We ran DFT-r2SCAN on a defect pair of cadmium substituting for gallium and boron substituting for gallium in gallium nitride (charge -1, C1 symmetry) and found that its bond length B-N (the shortest at the defect) is 1.573 Å and its net spin moment is 0 μB.